| crystal | symmetry | case | method | remark | result |
|---|---|---|---|---|---|
| F6 Mg2 Pb1 | P-31m | - | r2SCAN | - | enthalpy of formation -3.4 eV/atom |
| Ca2ZnO3 | Cmc21 | (110) surface, 11.2 Å film | HSE12s | doubtful: the cells may differ in a second way, such as a distortion that only some of them made, so their differences needn't come from the stated change | calculated energy band gap 3.2 eV |